r²SCAN run on indium solute at the Σ7 CSL symmetric tilt boundary (321)[-111] in fcc copper, substituting for Cu 0.7 Å from the boundary plane, one solute atom per 0.96 nm² (remark: this method missed its lab check) finished: solute segregation energy, referenced to a substitutional site in bulk Cu (negative values favour segregation) = -0.23 eV